Simulation summary

baddeleyite-type HfO2, Al_{Hf} defect, charge 0, spin 1/2, about C1 symmetry, nucleus: O with 1 Al at 1.85 Å and 2 Hf at 2.03 to 2.13 Å, 2.65 Å from the atom with the most spin by HSE06 hybrid DFT (remark: a lower, rearranged state exists) → isotropic hyperfine interaction with the oxygen-17 nucleus -6.99 MHz, oxygen-17 anisotropic hyperfine constant b, defined by A∥ = a + 2b -6.14 MHz, ¹⁷O NQCC -1.11 MHz, asymmetry parameter η 0.45, Voronoi atomic spin population ρ 0.033 electrons, Ns↑ − Ns↓ in the atom's PAW sphere 0.001 electrons
α-quartz SiO2 [P3221], interstitial Fe, charge +2, spin 2, about C1 symmetry, nucleus: O with 2 Si at 1.65 to 1.68 Å and 1 Fe at 2.21 Å, 2.21 Å from the atom with the most spin by HSE06 hybrid DFT → isotropic hyperfine interaction with the oxygen-17 nucleus -9.19 MHz, oxygen-17 anisotropic hyperfine constant b, defined by A∥ = a + 2b -1.72 MHz, ¹⁷O NQCC 4.86 MHz, asymmetry parameter η 0.88, Voronoi atomic spin population ρ 0.034 electrons, Ns↑ − Ns↓ in the atom's PAW sphere 0.004 electrons